Relaxed structures from a DFT study of these cases:
- a 2-atom Bi cluster on bare TiC(100)
- a single Bi adatom on bare TiC(100)
- a 3-atom Bi cluster on bare TiC(100)
- a 4-atom Bi cluster on bare TiC(100)
- a 5-atom Bi cluster on bare TiC(100)
- a 6-atom Bi cluster on bare TiC(100)

They can include metastable forms and reference structures, such as a clean host or a free molecule. Learned potentials proposed many of the starting structures, and made any amorphous part.

A slab (Bi5C52Ti52), relaxed in RPBE with the first 52 atoms held:
109
Lattice="11.0156 0 0 0 11.0156 0 0 0 25" pbc="T T F"
C 0 0 2
Ti 2.118 0.424 2
C 4.237 0.847 2
Ti 6.355 1.271 2
C 8.474 1.695 2
Ti 10.592 2.118 2
C 1.695 2.542 2
Ti 3.813 2.966 2
C 5.932 3.389 2
Ti 8.05 3.813 2
C 10.168 4.237 2
Ti 1.271 4.66 2
C 3.389 5.084 2
Ti 5.508 5.508 2
C 7.626 5.932 2
Ti 9.745 6.355 2
C 0.847 6.779 2
Ti 2.966 7.202 2
C 5.084 7.626 2
Ti 7.202 8.05 2
C 9.321 8.474 2
Ti 0.424 8.897 2
C 2.542 9.321 2
Ti 4.66 9.745 2
C 6.779 10.168 2
Ti 8.897 10.592 2
Ti 0 0 4.16
C 2.118 0.424 4.16
Ti 4.237 0.847 4.16
C 6.355 1.271 4.16
Ti 8.474 1.695 4.16
C 10.592 2.118 4.16
Ti 1.695 2.542 4.16
C 3.813 2.966 4.16
Ti 5.932 3.389 4.16
C 8.05 3.813 4.16
Ti 10.168 4.237 4.16
C 1.271 4.66 4.16
Ti 3.389 5.084 4.16
C 5.508 5.508 4.16
Ti 7.626 5.932 4.16
C 9.745 6.355 4.16
Ti 0.847 6.779 4.16
C 2.966 7.202 4.16
Ti 5.084 7.626 4.16
C 7.202 8.05 4.16
Ti 9.321 8.474 4.16
C 0.424 8.897 4.16
Ti 2.542 9.321 4.16
C 4.66 9.745 4.16
Ti 6.779 10.168 4.16
C 8.897 10.592 4.16
C 11.01 0.003 6.337
Ti 2.119 0.425 6.319
C 4.246 0.851 6.346
Ti 6.349 1.272 6.321
Ti 10.586 2.125 6.298
C 1.693 2.548 6.342
Ti 3.819 2.968 6.314
Ti 8.056 3.811 6.317
Ti 1.272 4.658 6.319
Ti 5.507 5.504 6.323
Ti 9.742 6.359 6.323
Ti 2.964 7.205 6.323
Ti 7.199 8.051 6.342
Ti 0.423 8.889 6.317
Ti 4.669 9.739 6.328
Ti 8.899 10.591 6.323
C 8.482 1.704 6.352
C 5.927 3.39 6.358
C 10.165 4.231 6.357
C 3.393 5.076 6.356
C 7.625 5.935 6.36
C 0.845 6.784 6.356
C 5.087 7.627 6.372
C 9.322 8.472 6.373
C 2.541 9.309 6.352
C 6.774 10.165 6.363
Ti 0.002 0.009 8.411
Ti 8.449 1.695 8.449
Ti 1.692 2.543 8.421
Ti 0.853 6.736 8.448
C 2.14 0.403 8.475
Ti 4.235 0.844 8.452
Ti 5.965 3.399 8.453
Ti 10.163 4.272 8.458
C 1.257 4.682 8.545
Ti 3.38 5.101 8.46
Ti 7.629 5.899 8.455
Ti 5.059 7.577 8.488
Ti 9.324 8.484 8.491
Ti 2.539 9.324 8.459
Ti 6.811 10.216 8.478
C 8.883 10.622 8.535
C 6.393 1.291 8.554
C 3.805 2.963 8.616
C 8.04 3.823 8.567
C 5.504 5.493 8.565
C 9.75 6.333 8.573
C 2.969 7.161 8.565
C 7.208 8.041 8.559
C 0.421 8.903 8.59
C 4.651 9.75 8.573
C 10.601 2.12 8.664
Bi 0.114 1.743 10.902
Bi 3.481 2.557 10.873
Bi 7.219 8.149 10.852
Bi 0.511 9.298 10.855
Bi 4.508 9.893 10.87

A slab (Bi5C52Ti52), relaxed in PBEsol with the first 52 atoms held:
109
Lattice="11.0156 0 0 0 11.0156 0 0 0 25" pbc="T T F"
C 0 0 2
Ti 2.118 0.424 2
C 4.237 0.847 2
Ti 6.355 1.271 2
C 8.474 1.695 2
Ti 10.592 2.118 2
C 1.695 2.542 2
Ti 3.813 2.966 2
C 5.932 3.389 2
Ti 8.05 3.813 2
C 10.168 4.237 2
Ti 1.271 4.66 2
C 3.389 5.084 2
Ti 5.508 5.508 2
C 7.626 5.932 2
Ti 9.745 6.355 2
C 0.847 6.779 2
Ti 2.966 7.202 2
C 5.084 7.626 2
Ti 7.202 8.05 2
C 9.321 8.474 2
Ti 0.424 8.897 2
C 2.542 9.321 2
Ti 4.66 9.745 2
C 6.779 10.168 2
Ti 8.897 10.592 2
Ti 0 0 4.16
C 2.118 0.424 4.16
Ti 4.237 0.847 4.16
C 6.355 1.271 4.16
Ti 8.474 1.695 4.16
C 10.592 2.118 4.16
Ti 1.695 2.542 4.16
C 3.813 2.966 4.16
Ti 5.932 3.389 4.16
C 8.05 3.813 4.16
Ti 10.168 4.237 4.16
C 1.271 4.66 4.16
Ti 3.389 5.084 4.16
C 5.508 5.508 4.16
Ti 7.626 5.932 4.16
C 9.745 6.355 4.16
Ti 0.847 6.779 4.16
C 2.966 7.202 4.16
Ti 5.084 7.626 4.16
C 7.202 8.05 4.16
Ti 9.321 8.474 4.16
C 0.424 8.897 4.16
Ti 2.542 9.321 4.16
C 4.66 9.745 4.16
Ti 6.779 10.168 4.16
C 8.897 10.592 4.16
C 11.01 0.002 6.28
Ti 2.119 0.425 6.267
C 4.245 0.851 6.289
Ti 6.349 1.274 6.272
C 8.481 1.704 6.3
Ti 10.585 2.126 6.258
C 1.694 2.548 6.285
Ti 3.82 2.969 6.27
C 5.928 3.391 6.307
Ti 8.056 3.811 6.273
C 10.164 4.232 6.305
Ti 1.272 4.659 6.272
C 3.393 5.077 6.305
Ti 5.507 5.503 6.276
C 7.625 5.934 6.308
Ti 9.742 6.359 6.277
C 0.845 6.782 6.305
Ti 2.963 7.204 6.276
C 5.086 7.625 6.316
Ti 7.199 8.05 6.291
C 9.323 8.472 6.318
Ti 0.423 8.887 6.271
C 2.541 9.309 6.297
Ti 4.67 9.739 6.278
C 6.775 10.166 6.307
Ti 8.9 10.591 6.273
Ti 0.001 0.007 8.31
Ti 4.236 0.842 8.348
Ti 1.692 2.543 8.319
C 2.142 0.399 8.381
Ti 8.449 1.694 8.358
Ti 5.965 3.397 8.363
Ti 10.164 4.271 8.366
C 1.257 4.683 8.443
Ti 3.38 5.099 8.368
Ti 7.629 5.901 8.363
Ti 0.853 6.737 8.359
Ti 5.059 7.578 8.387
C 7.208 8.042 8.436
Ti 9.324 8.486 8.391
Ti 2.541 9.323 8.358
C 4.652 9.749 8.442
Ti 6.81 10.218 8.376
C 8.881 10.624 8.434
C 6.393 1.291 8.45
C 10.601 2.121 8.527
C 3.805 2.962 8.487
C 8.04 3.824 8.463
C 5.504 5.493 8.461
C 9.749 6.334 8.469
C 2.97 7.16 8.461
C 0.422 8.902 8.461
Bi 0.129 1.73 10.715
Bi 3.467 2.526 10.691
Bi 7.203 8.176 10.674
Bi 0.515 9.313 10.676
Bi 4.514 9.898 10.688

A slab (Bi5C52Ti52), relaxed in RPBE with the first 52 atoms held:
109
Lattice="11.0156 0 0 0 11.0156 0 0 0 25" pbc="T T F"
C 0 0 2
Ti 2.118 0.424 2
C 4.237 0.847 2
Ti 6.355 1.271 2
C 8.474 1.695 2
Ti 10.592 2.118 2
C 1.695 2.542 2
Ti 3.813 2.966 2
C 5.932 3.389 2
Ti 8.05 3.813 2
C 10.168 4.237 2
Ti 1.271 4.66 2
C 3.389 5.084 2
Ti 5.508 5.508 2
C 7.626 5.932 2
Ti 9.745 6.355 2
C 0.847 6.779 2
Ti 2.966 7.202 2
C 5.084 7.626 2
Ti 7.202 8.05 2
C 9.321 8.474 2
Ti 0.424 8.897 2
C 2.542 9.321 2
Ti 4.66 9.745 2
C 6.779 10.168 2
Ti 8.897 10.592 2
Ti 0 0 4.16
C 2.118 0.424 4.16
Ti 4.237 0.847 4.16
C 6.355 1.271 4.16
Ti 8.474 1.695 4.16
C 10.592 2.118 4.16
Ti 1.695 2.542 4.16
C 3.813 2.966 4.16
Ti 5.932 3.389 4.16
C 8.05 3.813 4.16
Ti 10.168 4.237 4.16
C 1.271 4.66 4.16
Ti 3.389 5.084 4.16
C 5.508 5.508 4.16
Ti 7.626 5.932 4.16
C 9.745 6.355 4.16
Ti 0.847 6.779 4.16
C 2.966 7.202 4.16
Ti 5.084 7.626 4.16
C 7.202 8.05 4.16
Ti 9.321 8.474 4.16
C 0.424 8.897 4.16
Ti 2.542 9.321 4.16
C 4.66 9.745 4.16
Ti 6.779 10.168 4.16
C 8.897 10.592 4.16
Ti 2.123 0.423 6.334
Ti 6.351 1.27 6.304
C 8.474 1.692 6.345
Ti 10.591 2.116 6.339
Ti 3.818 2.966 6.319
C 5.934 3.392 6.336
Ti 8.046 3.816 6.323
Ti 1.271 4.663 6.331
C 3.391 5.087 6.346
Ti 5.514 5.511 6.303
Ti 9.745 6.353 6.327
Ti 2.973 7.205 6.312
C 5.084 7.629 6.339
Ti 7.196 8.051 6.313
C 9.318 8.467 6.342
Ti 0.426 8.893 6.309
Ti 4.66 9.745 6.315
C 6.777 10.168 6.338
Ti 8.886 10.592 6.302
C 0.004 -0.001 6.356
C 4.237 0.848 6.354
C 1.69 2.546 6.396
C 10.173 4.237 6.403
C 7.631 5.932 6.359
C 0.846 6.768 6.363
C 2.545 9.324 6.354
Ti 4.281 0.858 8.447
Ti 8.42 1.681 8.425
Ti 5.935 3.393 8.431
Ti 3.452 5.096 8.419
Ti 5.091 7.635 8.438
Ti 9.296 8.507 8.416
Ti 6.767 10.165 8.436
Ti 10.999 10.956 8.428
Ti 1.744 2.549 8.511
Ti 10.122 4.222 8.521
Ti 7.588 5.936 8.453
Ti 0.882 6.819 8.459
Ti 2.556 9.296 8.46
C 2.122 0.425 8.575
C 6.349 1.269 8.555
C 10.574 2.106 8.638
C 3.85 2.982 8.556
C 8.028 3.806 8.573
C 5.516 5.515 8.561
C 9.728 6.354 8.647
C 2.989 7.22 8.563
C 7.189 8.058 8.563
C 0.424 8.886 8.553
C 4.673 9.746 8.581
C 8.884 10.572 8.569
C 1.285 4.659 8.681
Bi 2.037 0.445 10.883
Bi 10.083 1.581 10.899
Bi 10.016 6.865 10.924
Bi 1.746 5.118 10.967
Bi 10.291 4.239 12.502

A slab (Bi5C52Ti52), relaxed in PBEsol with the first 52 atoms held:
109
Lattice="11.0156 0 0 0 11.0156 0 0 0 25" pbc="T T F"
C 0 0 2
Ti 2.118 0.424 2
C 4.237 0.847 2
Ti 6.355 1.271 2
C 8.474 1.695 2
Ti 10.592 2.118 2
C 1.695 2.542 2
Ti 3.813 2.966 2
C 5.932 3.389 2
Ti 8.05 3.813 2
C 10.168 4.237 2
Ti 1.271 4.66 2
C 3.389 5.084 2
Ti 5.508 5.508 2
C 7.626 5.932 2
Ti 9.745 6.355 2
C 0.847 6.779 2
Ti 2.966 7.202 2
C 5.084 7.626 2
Ti 7.202 8.05 2
C 9.321 8.474 2
Ti 0.424 8.897 2
C 2.542 9.321 2
Ti 4.66 9.745 2
C 6.779 10.168 2
Ti 8.897 10.592 2
Ti 0 0 4.16
C 2.118 0.424 4.16
Ti 4.237 0.847 4.16
C 6.355 1.271 4.16
Ti 8.474 1.695 4.16
C 10.592 2.118 4.16
Ti 1.695 2.542 4.16
C 3.813 2.966 4.16
Ti 5.932 3.389 4.16
C 8.05 3.813 4.16
Ti 10.168 4.237 4.16
C 1.271 4.66 4.16
Ti 3.389 5.084 4.16
C 5.508 5.508 4.16
Ti 7.626 5.932 4.16
C 9.745 6.355 4.16
Ti 0.847 6.779 4.16
C 2.966 7.202 4.16
Ti 5.084 7.626 4.16
C 7.202 8.05 4.16
Ti 9.321 8.474 4.16
C 0.424 8.897 4.16
Ti 2.542 9.321 4.16
C 4.66 9.745 4.16
Ti 6.779 10.168 4.16
C 8.897 10.592 4.16
Ti 2.125 0.421 6.284
C 4.237 0.849 6.301
Ti 6.349 1.27 6.259
C 8.472 1.691 6.29
Ti 10.59 2.115 6.291
C 1.692 2.546 6.332
Ti 3.82 2.967 6.272
C 5.934 3.392 6.285
Ti 8.045 3.816 6.276
C 10.17 4.236 6.342
Ti 1.272 4.664 6.285
C 3.393 5.087 6.292
Ti 5.515 5.511 6.259
C 7.63 5.932 6.304
Ti 9.744 6.354 6.282
C 0.848 6.77 6.303
Ti 2.976 7.205 6.266
C 5.084 7.63 6.289
Ti 7.196 8.051 6.268
C 9.317 8.469 6.29
Ti 0.426 8.894 6.262
C 2.545 9.323 6.301
Ti 4.66 9.745 6.271
C 6.777 10.168 6.288
Ti 8.884 10.592 6.258
C 0.003 11.012 6.299
Ti 8.417 1.681 8.329
Ti 5.935 3.392 8.34
Ti 3.454 5.096 8.327
Ti 5.092 7.635 8.346
Ti 9.297 8.509 8.325
Ti 6.767 10.165 8.345
Ti 11 10.954 8.33
C 2.121 0.425 8.444
Ti 4.279 0.859 8.354
C 6.348 1.269 8.449
Ti 1.743 2.55 8.4
Ti 10.123 4.222 8.422
Ti 7.591 5.936 8.359
Ti 0.885 6.819 8.352
Ti 2.555 9.295 8.366
C 10.577 2.108 8.5
C 3.851 2.983 8.453
C 8.027 3.805 8.468
C 1.281 4.656 8.529
C 5.519 5.515 8.454
C 9.73 6.354 8.503
C 2.991 7.221 8.458
C 7.19 8.058 8.459
C 0.425 8.884 8.451
C 4.673 9.747 8.475
C 8.884 10.573 8.464
Bi 2.021 0.457 10.695
Bi 10.105 1.58 10.707
Bi 10.032 6.861 10.723
Bi 1.724 5.086 10.764
Bi 10.259 4.232 12.18

A slab (Bi6C52Ti52), relaxed in r2SCAN+rVV10 with the first 52 atoms held:
110
Lattice="11.0156 0 0 0 11.0156 0 0 0 25" pbc="T T F"
C 0 0 2
Ti 2.118 0.424 2
C 4.237 0.847 2
Ti 6.355 1.271 2
C 8.474 1.695 2
Ti 10.592 2.118 2
C 1.695 2.542 2
Ti 3.813 2.966 2
C 5.932 3.389 2
Ti 8.05 3.813 2
C 10.168 4.237 2
Ti 1.271 4.66 2
C 3.389 5.084 2
Ti 5.508 5.508 2
C 7.626 5.932 2
Ti 9.745 6.355 2
C 0.847 6.779 2
Ti 2.966 7.202 2
C 5.084 7.626 2
Ti 7.202 8.05 2
C 9.321 8.474 2
Ti 0.424 8.897 2
C 2.542 9.321 2
Ti 4.66 9.745 2
C 6.779 10.168 2
Ti 8.897 10.592 2
Ti 0 0 4.16
C 2.118 0.424 4.16
Ti 4.237 0.847 4.16
C 6.355 1.271 4.16
Ti 8.474 1.695 4.16
C 10.592 2.118 4.16
Ti 1.695 2.542 4.16
C 3.813 2.966 4.16
Ti 5.932 3.389 4.16
C 8.05 3.813 4.16
Ti 10.168 4.237 4.16
C 1.271 4.66 4.16
Ti 3.389 5.084 4.16
C 5.508 5.508 4.16
Ti 7.626 5.932 4.16
C 9.745 6.355 4.16
Ti 0.847 6.779 4.16
C 2.966 7.202 4.16
Ti 5.084 7.626 4.16
C 7.202 8.05 4.16
Ti 9.321 8.474 4.16
C 0.424 8.897 4.16
Ti 2.542 9.321 4.16
C 4.66 9.745 4.16
Ti 6.779 10.168 4.16
C 8.897 10.592 4.16
C 11.013 0.001 6.315
Ti 2.124 0.418 6.279
C 4.239 0.849 6.321
Ti 6.35 1.267 6.279
C 8.473 1.693 6.329
Ti 10.589 2.108 6.294
C 1.694 2.547 6.336
Ti 3.813 2.966 6.277
C 5.936 3.388 6.322
Ti 8.041 3.81 6.292
Ti 1.278 4.661 6.302
C 3.388 5.087 6.343
Ti 5.506 5.51 6.284
C 7.628 5.929 6.334
Ti 9.741 6.363 6.297
Ti 2.974 7.211 6.307
C 5.078 7.628 6.33
Ti 7.2 8.055 6.281
C 9.321 8.468 6.32
Ti 0.427 8.898 6.282
C 2.546 9.324 6.331
Ti 4.661 9.747 6.303
C 6.778 10.163 6.318
Ti 8.896 10.591 6.272
C 10.169 4.238 6.361
C 0.849 6.779 6.357
Ti 4.232 0.877 8.389
Ti 8.435 1.639 8.385
Ti 1.732 2.498 8.385
Ti 5.903 3.374 8.382
Ti 10.161 4.225 8.424
Ti 3.442 5.061 8.411
Ti 7.582 5.965 8.393
Ti 0.848 6.836 8.417
Ti 5.127 7.619 8.417
Ti 9.309 8.515 8.38
Ti 2.514 9.368 8.418
Ti 6.808 10.166 8.383
Ti 0.002 10.981 8.373
C 2.106 0.435 8.486
C 6.356 1.267 8.506
C 10.585 2.102 8.508
C 3.829 2.957 8.496
C 8.046 3.805 8.52
C 5.518 5.5 8.498
C 9.743 6.365 8.524
C 2.975 7.215 8.504
C 7.206 8.046 8.483
C 0.412 8.927 8.493
C 4.668 9.756 8.453
C 8.884 10.574 8.484
C 1.272 4.654 8.556
Bi 4.751 9.913 10.703
Bi 10.523 1.844 10.772
Bi 7.906 3.74 10.782
Bi 1.298 4.535 10.824
Bi 9.639 6.472 10.79
Bi 3.058 7.339 10.775

A slab (Bi6C52Ti52), relaxed in r2SCAN+rVV10 with the first 52 atoms held:
110
Lattice="11.0156 0 0 0 11.0156 0 0 0 25" pbc="T T F"
C 0 0 2
Ti 2.118 0.424 2
C 4.237 0.847 2
Ti 6.355 1.271 2
C 8.474 1.695 2
Ti 10.592 2.118 2
C 1.695 2.542 2
Ti 3.813 2.966 2
C 5.932 3.389 2
Ti 8.05 3.813 2
C 10.168 4.237 2
Ti 1.271 4.66 2
C 3.389 5.084 2
Ti 5.508 5.508 2
C 7.626 5.932 2
Ti 9.745 6.355 2
C 0.847 6.779 2
Ti 2.966 7.202 2
C 5.084 7.626 2
Ti 7.202 8.05 2
C 9.321 8.474 2
Ti 0.424 8.897 2
C 2.542 9.321 2
Ti 4.66 9.745 2
C 6.779 10.168 2
Ti 8.897 10.592 2
Ti 0 0 4.16
C 2.118 0.424 4.16
Ti 4.237 0.847 4.16
C 6.355 1.271 4.16
Ti 8.474 1.695 4.16
C 10.592 2.118 4.16
Ti 1.695 2.542 4.16
C 3.813 2.966 4.16
Ti 5.932 3.389 4.16
C 8.05 3.813 4.16
Ti 10.168 4.237 4.16
C 1.271 4.66 4.16
Ti 3.389 5.084 4.16
C 5.508 5.508 4.16
Ti 7.626 5.932 4.16
C 9.745 6.355 4.16
Ti 0.847 6.779 4.16
C 2.966 7.202 4.16
Ti 5.084 7.626 4.16
C 7.202 8.05 4.16
Ti 9.321 8.474 4.16
C 0.424 8.897 4.16
Ti 2.542 9.321 4.16
C 4.66 9.745 4.16
Ti 6.779 10.168 4.16
C 8.897 10.592 4.16
Ti 2.124 0.425 6.278
C 4.238 0.853 6.316
Ti 6.355 1.271 6.284
C 8.472 1.689 6.316
Ti 10.586 2.117 6.278
C 1.695 2.546 6.313
Ti 3.814 2.962 6.278
C 5.931 3.39 6.318
Ti 8.045 3.806 6.311
C 10.167 4.236 6.341
Ti 1.271 4.65 6.31
C 3.388 5.092 6.339
Ti 5.51 5.507 6.285
C 7.631 5.928 6.337
Ti 9.736 6.349 6.294
Ti 2.974 7.209 6.294
C 5.079 7.63 6.337
Ti 7.201 8.051 6.286
C 9.322 8.466 6.339
Ti 0.424 8.908 6.31
C 2.544 9.322 6.341
Ti 4.665 9.752 6.311
C 6.779 10.168 6.318
Ti 8.896 10.596 6.279
C -0.001 11.011 6.313
C 0.847 6.779 6.368
Ti 0 0.043 8.379
Ti 4.233 0.889 8.394
Ti 8.478 1.653 8.394
Ti 1.694 2.5 8.379
Ti 5.898 3.377 8.393
Ti 10.163 4.167 8.428
Ti 3.429 5.057 8.4
Ti 7.581 5.938 8.414
Ti 0.847 6.779 8.421
Ti 5.129 7.62 8.414
Ti 9.281 8.5 8.4
Ti 2.547 9.391 8.428
Ti 6.812 10.18 8.394
C 2.117 0.46 8.466
C 6.355 1.271 8.501
C 10.593 2.083 8.466
C 3.825 2.964 8.489
C 8.041 3.797 8.451
C 1.275 4.646 8.485
C 5.495 5.516 8.496
C 7.215 8.041 8.496
C 0.42 8.912 8.485
C 4.67 9.76 8.451
C 8.886 10.594 8.49
C 9.741 6.343 8.565
C 2.969 7.215 8.565
Bi 7.867 3.618 10.702
Bi 1.307 4.389 10.75
Bi 0.388 9.168 10.75
Bi 4.842 9.94 10.702
Bi 9.685 6.213 10.852
Bi 3.025 7.344 10.852

A slab (Bi6C52Ti52), relaxed in r2SCAN+rVV10 with the first 52 atoms held:
110
Lattice="11.0156 0 0 0 11.0156 0 0 0 25" pbc="T T F"
C 0 0 2
Ti 2.118 0.424 2
C 4.237 0.847 2
Ti 6.355 1.271 2
C 8.474 1.695 2
Ti 10.592 2.118 2
C 1.695 2.542 2
Ti 3.813 2.966 2
C 5.932 3.389 2
Ti 8.05 3.813 2
C 10.168 4.237 2
Ti 1.271 4.66 2
C 3.389 5.084 2
Ti 5.508 5.508 2
C 7.626 5.932 2
Ti 9.745 6.355 2
C 0.847 6.779 2
Ti 2.966 7.202 2
C 5.084 7.626 2
Ti 7.202 8.05 2
C 9.321 8.474 2
Ti 0.424 8.897 2
C 2.542 9.321 2
Ti 4.66 9.745 2
C 6.779 10.168 2
Ti 8.897 10.592 2
Ti 0 0 4.16
C 2.118 0.424 4.16
Ti 4.237 0.847 4.16
C 6.355 1.271 4.16
Ti 8.474 1.695 4.16
C 10.592 2.118 4.16
Ti 1.695 2.542 4.16
C 3.813 2.966 4.16
Ti 5.932 3.389 4.16
C 8.05 3.813 4.16
Ti 10.168 4.237 4.16
C 1.271 4.66 4.16
Ti 3.389 5.084 4.16
C 5.508 5.508 4.16
Ti 7.626 5.932 4.16
C 9.745 6.355 4.16
Ti 0.847 6.779 4.16
C 2.966 7.202 4.16
Ti 5.084 7.626 4.16
C 7.202 8.05 4.16
Ti 9.321 8.474 4.16
C 0.424 8.897 4.16
Ti 2.542 9.321 4.16
C 4.66 9.745 4.16
Ti 6.779 10.168 4.16
C 8.897 10.592 4.16
Ti 2.122 0.432 6.294
C 4.234 0.852 6.325
Ti 6.352 1.276 6.281
C 8.474 1.694 6.335
Ti 10.593 2.124 6.299
C 1.694 2.541 6.334
Ti 3.82 2.972 6.281
C 5.929 3.392 6.314
Ti 8.045 3.821 6.279
C 10.169 4.235 6.32
Ti 1.277 4.658 6.275
C 3.393 5.087 6.309
Ti 5.508 5.505 6.283
C 7.626 5.933 6.327
Ti 9.739 6.356 6.287
C 0.849 6.78 6.313
Ti 2.967 7.191 6.27
C 5.087 7.624 6.316
Ti 7.203 8.041 6.308
Ti 0.42 8.887 6.304
C 2.538 9.329 6.324
Ti 4.664 9.747 6.278
C 6.785 10.165 6.339
Ti 8.886 10.586 6.305
C 9.322 8.476 6.372
C 11.009 11.014 6.378
Ti 4.272 0.872 8.386
Ti 8.431 1.747 8.372
Ti 1.734 2.605 8.394
Ti 5.924 3.4 8.385
Ti 10.166 4.277 8.377
Ti 3.401 5.088 8.381
Ti 7.622 5.891 8.408
Ti 0.864 6.721 8.368
Ti 5.037 7.614 8.364
Ti 2.593 9.301 8.355
Ti 6.72 10.173 8.412
Ti 11.005 11.013 8.448
C 2.122 0.421 8.531
C 6.338 1.291 8.505
C 10.59 2.133 8.515
C 3.821 2.986 8.502
C 8.042 3.823 8.497
C 1.288 4.67 8.482
C 5.496 5.501 8.503
C 9.755 6.332 8.5
C 2.982 7.2 8.493
C 7.202 8.043 8.521
Ti 9.329 8.417 8.459
C 4.652 9.747 8.483
C 0.433 8.882 8.562
C 8.88 10.594 8.633
Bi 2.189 0.454 10.787
Bi 10.656 2.269 10.785
Bi 6.934 7.737 10.785
Bi 0.964 8.346 10.777
Bi 8.233 10.995 10.88
Bi 9.414 8.64 12.265

A slab (Bi6C52Ti52), relaxed in RPBE with the first 52 atoms held:
110
Lattice="11.0156 0 0 0 11.0156 0 0 0 25" pbc="T T F"
C 0 0 2
Ti 2.118 0.424 2
C 4.237 0.847 2
Ti 6.355 1.271 2
C 8.474 1.695 2
Ti 10.592 2.118 2
C 1.695 2.542 2
Ti 3.813 2.966 2
C 5.932 3.389 2
Ti 8.05 3.813 2
C 10.168 4.237 2
Ti 1.271 4.66 2
C 3.389 5.084 2
Ti 5.508 5.508 2
C 7.626 5.932 2
Ti 9.745 6.355 2
C 0.847 6.779 2
Ti 2.966 7.202 2
C 5.084 7.626 2
Ti 7.202 8.05 2
C 9.321 8.474 2
Ti 0.424 8.897 2
C 2.542 9.321 2
Ti 4.66 9.745 2
C 6.779 10.168 2
Ti 8.897 10.592 2
Ti 0 0 4.16
C 2.118 0.424 4.16
Ti 4.237 0.847 4.16
C 6.355 1.271 4.16
Ti 8.474 1.695 4.16
C 10.592 2.118 4.16
Ti 1.695 2.542 4.16
C 3.813 2.966 4.16
Ti 5.932 3.389 4.16
C 8.05 3.813 4.16
Ti 10.168 4.237 4.16
C 1.271 4.66 4.16
Ti 3.389 5.084 4.16
C 5.508 5.508 4.16
Ti 7.626 5.932 4.16
C 9.745 6.355 4.16
Ti 0.847 6.779 4.16
C 2.966 7.202 4.16
Ti 5.084 7.626 4.16
C 7.202 8.05 4.16
Ti 9.321 8.474 4.16
C 0.424 8.897 4.16
Ti 2.542 9.321 4.16
C 4.66 9.745 4.16
Ti 6.779 10.168 4.16
C 8.897 10.592 4.16
Ti 2.124 0.424 6.303
C 4.238 0.852 6.342
Ti 6.355 1.271 6.307
C 8.472 1.69 6.342
Ti 10.586 2.118 6.303
C 1.695 2.546 6.339
Ti 3.814 2.963 6.303
C 5.932 3.39 6.345
Ti 8.045 3.807 6.339
Ti 1.271 4.652 6.339
Ti 5.509 5.508 6.312
Ti 9.737 6.35 6.321
Ti 2.973 7.208 6.321
Ti 7.201 8.05 6.312
Ti 0.424 8.906 6.34
Ti 4.665 9.751 6.339
C 6.779 10.168 6.345
Ti 8.897 10.595 6.303
C 0 11.011 6.339
C 10.166 4.237 6.372
C 3.387 5.092 6.368
C 7.631 5.928 6.366
C 0.847 6.779 6.402
C 5.079 7.63 6.366
C 9.323 8.466 6.368
C 2.544 9.321 6.372
Ti 0 0.04 8.428
Ti 4.232 0.888 8.443
Ti 8.479 1.654 8.444
Ti 1.694 2.502 8.428
Ti 5.897 3.378 8.443
Ti 6.813 10.179 8.443
C 2.117 0.459 8.535
C 10.593 2.083 8.535
C 8.04 3.797 8.524
Ti 10.163 4.171 8.489
Ti 3.427 5.058 8.454
Ti 7.583 5.938 8.469
Ti 0.847 6.779 8.486
Ti 5.127 7.62 8.469
Ti 9.284 8.499 8.454
Ti 2.547 9.386 8.488
C 4.671 9.76 8.525
C 6.355 1.271 8.573
C 3.823 2.963 8.556
C 1.275 4.644 8.562
C 5.498 5.513 8.565
C 9.74 6.344 8.64
C 2.97 7.214 8.64
C 7.213 8.044 8.565
C 0.42 8.914 8.563
C 8.887 10.595 8.556
Bi 7.854 3.596 10.807
Bi 4.856 9.963 10.809
Bi 1.31 4.36 10.863
Bi 0.386 9.201 10.865
Bi 9.67 6.237 10.962
Bi 3.04 7.321 10.961
